Simulation summary

Formula	Symmetry	Case	Method	Remark	Result
Ir (11-20) surface	R-3m	10.8 Å film	r²SCAN	-	average DOS within approximately ±0.2 eV of the Fermi level 1.122 states/eV per atom
Ni1 Pt1 Y1	P-62m	-	TM	-	average DOS within approximately ±0.2 eV of the Fermi level 0.565 states/eV per atom
Nb8Au	I4/mmm	(100) surface, 4.8 Å film	HSE	-	average DOS within approximately ±0.2 eV of the Fermi level 0.575 states/eV per atom
Fe1 Pt4 (100) surface	I4/m	12.2 Å film	HSE	-	average DOS within approximately ±0.2 eV of the Fermi level 0.559 states/eV per atom; spin polarization near E_F -47.20 %; maximum atom-resolved spin moment 3.794 Bohr magnetons
La2Ni2Ga	C2/c	(010) surface, 5.5 Å film	GGA-PBEsol	-	average DOS within approximately ±0.2 eV of the Fermi level 0.817 states/eV per atom
Ga2 Mg1 Pt2 Zn2	R-3m	-	r²SCAN	-	average DOS within approximately ±0.2 eV of the Fermi level 0.221 states/eV per atom
Cu1 Mg6 Zn1 (100) surface	I4/mmm	4.4 Å film	HSE	-	average DOS within approximately ±0.2 eV of the Fermi level 0.429 states/eV per atom
Ti3GaAl2	-	(100) film, about 8 Å thick ({112} on the underlying tetragonal axes)	GGA-PBEsol	-	average DOS within approximately ±0.2 eV of the Fermi level 1.226 states/eV per atom
Au4 Ca5 Pd1	-	(110) slab, about 8 Å thick	optPBE-vdW	-	average DOS within approximately ±0.2 eV of the Fermi level 0.609 states/eV per atom
Ta5Mo2	R-3m	-	r²SCAN+SOC	-	average DOS within approximately ±0.2 eV of the Fermi level 0.935 states/eV per atom
Au1 Zn5 (010) surface	P21/m	16.0 Å film	r²SCAN	-	average DOS within approximately ±0.2 eV of the Fermi level 0.278 states/eV per atom
Mg2PtSn	P63/mmc	(0001) surface, 8.4 Å film	r²SCAN	doubtful	average DOS within approximately ±0.2 eV of the Fermi level 0.327 states/eV per atom
Ni1 Ru1 Sc1 Zn1	F-43m	-	BLYP	-	average DOS within approximately ±0.2 eV of the Fermi level 0.662 states/eV per atom; mean Fermi speed 3.991 10⁵ m/s
W2Pt3Pd	Pmm2	-	r²SCAN	-	average DOS within approximately ±0.2 eV of the Fermi level 0.537 states/eV per atom
Sn4 Sr3 Zn2	-	(110) slab, about 9 Å thick (on the ordered crystal's own axes)	r²SCAN	-	average DOS within approximately ±0.2 eV of the Fermi level 0.471 states/eV per atom
Rh3Ni	Pmmm	(110) surface, 8.6 Å film	HSE	-	average DOS within approximately ±0.2 eV of the Fermi level 0.878 states/eV per atom